First-principles data

## Fe$_{3}$Si$_{4}$ in C2/m, #12
r2SCAN + spin-orbit coupling results
magnetocrystalline anisotropy K: 0.11 MJ/m³
magnetocrystalline anisotropy energy: 0.021 meV per magnetic atom

## orthorhombic Pd$_{3}$B(110)/tetragonal NbAs(001)
r2SCAN+rVV10 results
remark: the work of separation and contact potential missed their lab checks
work of separation per unit area: 2.31 J/m^2
interfacial contact potential: 0.44 eV

## BaZn2O3 in Immm, La on Ba's site
r2SCAN with HSE06 band edges results
remark: further charges may be stable
(+/0) CTL above the VBM: 3.14 eV
(+/0) CTL below the CBM: 0.01 eV

## V2Co2Au in P4/mbm
r2SCAN results
mean spins by Hirshfeld partitioning (Co): 0.90 μB

## RbGeVBr$_{6}$ in P312, #149
r2SCAN + spin-orbit coupling results
orbital moment μ$_{L}$ of Br for spins parallel to the c axis: 0.007 μB

## BaPd(PO$_{4}$)$_{2}$ in C2/m, #12, palladium self-interstitial
r2SCAN with HSE06 band edges results
remark: further charges may be stable
unpaired-electron count n$_{unp}$ at a net charge of 0: 2

## RbAuF$_{6}$ in R$\bar{3}$, #148
r2SCAN results
magnitude of e²qQ/h at the Au site: 6.40 MHz
highest Au NQR frequency: 3.20 MHz

## trigonal GST, p-type conduction
HSE06 + spin-orbit coupling results
thermoelectric power (TEP) at 600 K with doping of 1e+21 per cubic centimetre: 63 uV/K

## VCoRh$_{2}$ in P4/mmm, #123
r2SCAN + spin-orbit coupling results
orbital moment μ$_{L}$ of V for spins parallel to the c axis: -0.015 μB
orbital moment μ$_{L}$ of Rh for spins parallel to the c axis: 0.026 μB
m$_{orb}$(Rh) for M ∥ a: 0.027 μB

## Sm$_{3}$ReO$_{7}$ in Amm2, #38
r2SCAN results
MFA critical temperature neglecting the 4f magnetic moments: 221 K
Weiss temperature neglecting the 4f magnetic moments: -202 K

## CsYb2F7 in Cmmm
r2SCAN results
cohesive energy E$_{c}$: 5.02 eV atom⁻¹
mass density: 5.96 g/cc

## CsFePuS$_{3}$ in P2$_{1}$/m, #11
r2SCAN+rVV10 results
3d-projected local density of states at the Fermi level per eV per iron atom: 0.47
6d-projected local density of states at the Fermi level per eV per plutonium atom: 0.041
5f-projected local density of states at the Fermi level per eV per plutonium atom: 0.11
3p-projected local density of states at the Fermi level per eV per sulfur atom: 0.022

## In$_{x}$Al$_{1-x}$N (x = 0.375)/In$_{x}$Al$_{1-x}$N (x = 0.25), (0001) orientation, at the in-plane lattice constant of In$_{0.375}$Al$_{0.625}$N
HSE06 + spin-orbit coupling results
remark: this method failed a lab check: barrier for holes
valence band lineup (In$_{0.375}$Al$_{0.625}$N measured from In$_{0.25}$Al$_{0.75}$N): 0.102 eV

## La2Mn2Ni15 in R-3m
r2SCAN + spin-orbit coupling results
magnetocrystalline anisotropy K: 0.39 MJ/m³
magnetocrystalline anisotropy energy: 0.036 meV per magnetic atom
magnetocrystalline anisotropy field μ₀H_A: 1.4 T
magnetic hardness parameter κ: 1.01
theoretical maximum energy product: 96 kJ/m³

## La$_{3}$AlO in Cmcm, #63
r2SCAN+rVV10 results
calculated band gap E$_{g}$: 0.0 eV

## BaTi$_{5}$O$_{11}$ (barium pentatitanate) in P2$_{1}$/c, #14, neodymium dopant on a barium site, growth conditions giving the lowest defect formation energy
r2SCAN with HSE06 band edges results
remark: further charges may be stable
formation energy in the +1 charge state with the Fermi level at the valence band maximum: -3.02 eV